compound & space group & system & method & remark & result & observed \\
\hline
Li5Hg6Ga & Cmmm & - & r2SCAN & - & density 9.86 g/cm³; energy above competing phases 20 meV/atom; cohesive energy 1.44 eV/atom; states at Fermi level 0.29 per eV per atom & - \\
Ba7In3O2 & Cmmm & - & r2SCAN & - & formation energy -1.26 eV per atom & - \\
LuPdGa & Pnma & (210) facet & r2SCAN & - & surface energy 1.31 J/m² & - \\
MgAl2As2 & R-3m & - & r2SCAN & - & volume 21.4 Å³ per atom & - \\
Ba4Ta2O9 & P321 & (11-20) facet & r2SCAN & from the mean of two faces 0.3 eV apart; about 2.1 eV more on a face of like energy & semilocal ionisation energy 3.96 eV; semilocal electron affinity -0.67 eV & - \\
ordered Ga0.75Al0.25N & P-4m2 & neutral nitrogen vacancy (VN), in the nitrogen-rich limit & r2SCAN & - & formation energy 4.11 eV & - \\
Sc5O6 & C2/m & - & r2SCAN & - & formation energy -3.42 eV per atom & - \\
SrAl2S4 & Cccm & - & an optimally tuned hybrid (PBE-based) & - & tuned share of exact exchange at short range 37.4 %; spread of the Wannier function that it's tuned on 2.02 Å² & - \\
SrNi7Al16O32 & C2 & - & r2SCAN+U & - & shear modulus 63 GPa; Young's modulus 171 GPa & - \\
CaB2C6 & Fmm2 & - & r2SCAN & - & formation energy -0.20 eV per atom & - \\
Er4Ni3Ge & Pmm2 & - & r2SCAN & - & formation energy -0.59 eV per atom & - \\
BaAu4Zn6 & P-6m2 & (30-31) facet & r2SCAN & - & surface energy 0.81 J/m² & - \\
η-AuSn4 & Ccce & - & r2SCAN & - & density 8.76 g/cm³; energy above competing phases 85 meV/atom; cohesive energy 3.27 eV/atom; states at Fermi level 0.43 per eV per atom & AuSn4 (η, PtSn4 type, Aea2): density 9.2 g/cm³ \\
Mn2TiO4 & P4_322 & (001) facet & r2SCAN+U & - & adsorption energy of H2O on a metal or metalloid ion -1.02 eV; adsorption energy of NH3 on a metal or metalloid ion -1.04 eV; adsorption energy of H2O on a metal or metalloid ion less that of NH3 0.02 eV & - \\
Al2Si2O7 & C2/c & - & the study of doping limits (r2SCAN, against HSE06's band edges) & - & n-type doping limit below the conduction-band bottom 1.58 eV; p-type doping limit above the valence-band top 1.21 eV & - \\
Cu3PSe2S2 & Pmn2_1 & - & r2SCAN with spin-orbit coupling & - & spin splitting at the valence edge in r2SCAN 8 meV; linear coefficient of the valence edge's spin splitting in r2SCAN 0.11 eV Å; share of Rashba's pattern in the valence edge's spins in r2SCAN 61 %; share of the valence edge's spins on one axis in r2SCAN 99 %; overall share of the valence edge's spins on one axis in r2SCAN 99 % & - \\
Pb2Bi2S5 & Pnma & - & r2SCAN+rVV10 & - & shear modulus 15 GPa; Young's modulus 40 GPa & - \\
PrPt3Cu2 & P6/mmm & (11-20) facet & r2SCAN & - & surface energy 1.63 J/m² & - \\
LaCuSb2 & P4/nmm & - & r2SCAN+rVV10 & - & density 7.49 g/cm³; energy above competing phases -15 meV/atom; cohesive energy 4.33 eV/atom; states at Fermi level 0.35 per eV per atom & - \\
Nb3SiC & Cmcm & - & r2SCAN & - & formation energy -0.71 eV per atom & - \\
Co5Ga3 & Cmmm & (110) facet & r2SCAN & - & work function 4.59 eV & - \\
PbAu3O6 & C2/m & - & r2SCAN & the magnetic order is undecided & magnetic moment 0.08 μB per atom & - \\
UNiAs2 & P4/nmm & - & PBEsol & - & density 10.86 g/cm³; energy above competing phases -14 meV/atom; states at Fermi level 1.01 per eV per atom & - \\
Ag2ZnSnTe2Se2 & C2 & - & HSE06 & - & theoretical least direct gap 0.55 eV; theoretical band gap with spin-orbit coupling 0.40 eV & - \\